α-BiBr in C2/m by r2SCAN+D4 => D_calc 6.75 g/cm3, energy relative to competing phases 16 meV per atom
CsRb(N3)Br in P4/nmm by r²SCAN => volume 27 Å3/atom
AuInSiTe4 in I-4 by r²SCAN => calculated minimum direct band gap 1.13 eV
AlOCl in Pca2_1 by r2SCAN+rVV10 => D_calc 2.37 g/cm3, energy relative to competing phases 39 meV per atom, cohesive energy per atom 5.29 eV per atom [lab value: AlOCl (Pmmn): density = 2.6 g/cm³ (powder, X-ray density, X-ray diffraction)]
ordered Rb0.5K0.5Cu2Si in R-3m by GGA-PBEsol => minimum eigenvalue of the electron-phonon resistivity tensor ρe-ph at 300 K 12.17 μΩ-cm, ρ_max/ρ_min over crystal directions 78.20, electron-phonon resistivity at 77 K in the Ziman approximation 3.49 μΩ-cm, temperature coefficient of resistivity (TCR) due to electron-phonon scattering at 300 K 0.35 % per K, Drude scattering time τ at 300 K 10.2 fs, ħω_p (PBEsol) 5.14 eV
In3Al3Si5O16 in P1 by r2SCANh => total magnetic moment per atom 0.0 μ_B/atom
Sr2Mn2SbAsF2 in P4mm by r²SCAN => total magnetic moment per atom 0.0 μ_B/atom
Zn3B7O13Cl in R3c by r2SCAN+rVV10 => volume 9 Å3/atom
NaNi2S3 in P-3m1 by r2SCAN, of the electrons alone => n 3.670
KSbBr4 in C2/c by r2SCAN+rVV10 with independent particles and HSE06's gap, where absorption reaches 1 per μm => photon energy at which the absorption coefficient reaches 1 μm⁻¹ 3.49 eV
YOBr in P4/nmm, temperature: 300 by Boltzmann equation in r2SCAN+rVV10 => orientation-averaged phonon thermal conductivity at 300 K from r²SCAN Boltzmann transport calculations 5.92 W/mK, lattice contribution to the thermal conductivity along the least conducting axis at 300 K, calculated by solving the BTE with the r²SCAN functional 1.11 W/mK, maximum-to-minimum directional phonon thermal conductivity ratio at 300 K from vdW-corrected r²SCAN 7.5, mean relative phonon linewidth at 300 K (dispersion-corrected r2SCAN) 1.7 %, Wigner coherence term as a fraction of the total lattice thermal conductivity at 300 K (r2SCAN, Boltzmann transport) 2 %
Rb2ZrBr2Cl4 in I4/m by r2SCAN+rVV10 => D_calc 3.46 g/cm3, energy relative to competing phases 2 meV per atom, cohesive energy per atom 3.94 eV per atom
ZrNbSi in I4/mmm by PBEsol, at 300 K with vibrations => atomic volume at 300 K with phonon contributions (PBEsol) 17.78 Å3/atom
HfZr2Au in P4_2/mmc by GGA-PBEsol => bulk resistivity at room temperature 48 μΩ-cm
CeTh2O4S2 in I4/mmm, temperature: 300 by Boltzmann equation in PBEsol => average lattice thermal conductivity at 300 K from the Boltzmann transport equation (PBEsol) 10.09 W/mK
Bi2Zn5S8 in P-4m2 by r2SCAN+rVV10 => total magnetic moment per atom 0.0 μ_B/atom
NaBiCl4 in I4_1/a by r²SCAN => total magnetic moment per atom 0.0 μ_B/atom
KNH2 in P21/m by HSE => calculated minimum direct band gap 3.68 eV
orthorhombic CaNbO3 by linear response in PBEsol => total EPC strength 0.34
Pd3Tl2Se2 in R-3m by PET-OMAD => MLIP-predicted thermal pressure coefficient αK_T at 300 K 4.37 MPa/K
BaCu in P6_3/mmc by r2SCAN+rVV10 => width of the energy window where the principal components of Re ε differ in sign 0.00 eV, chroma in the L*a*b* color space 16, L* 80, a* (+ red, − green) 4, CIE 1976 colour parameter b* 16, lowest principal plasma energy 2.70 eV
MoGeSi in Cmcm by r²SCAN => D_calc 7.64 g/cm3, energy relative to competing phases 63 meV per atom, total DOS at the Fermi energy 0.08 per eV per atom
K2PdO2 in Immm by r2SCAN+rVV10 => m*_DOS,h 7.55 m_e, vertical energy spacing from the valence band edge to the next band below 1.18 eV, minimum splitting between the top two valence bands near the VBM 0.75 eV, magnitude of the exchange splitting of the valence band edge 0.00 eV
WNi4 in I4/m by phonons alone in PBEsol, at 300 K => electron mean free path at 300 K 5.1 nm
NpB2C in R-3m by r²SCAN => volume 11 Å3/atom
LuYRh2 in Fm-3m by GGA-PBEsol => volume 19 Å3/atom
Li7F in R-3m by r2SCAN+rVV10, from the Fermi surface => directionally averaged Drude plasma energy 5.43 eV
Pb2InS2I in R3m by r²SCAN => volume 31 Å3/atom
Na2PdPt in Fm-3m by DFT-LDA => volume 16 Å3/atom
SrPd2Ag3 in Imm2 by r²SCAN => total magnetic moment per atom 0.0 μ_B/atom
LiMgCd2 in I4/mmm by GGA-PBE => D_calc 5.24 g/cm3, energy relative to competing phases -9 meV per atom, cohesive energy per atom 1.34 eV per atom, total DOS at the Fermi energy 0.32 per eV per atom
Pt3B2 in R-3c by GGA-PBE => D_calc 16.14 g/cm3, energy relative to competing phases 11 meV per atom, cohesive energy per atom 6.04 eV per atom, total DOS at the Fermi energy 0.14 per eV per atom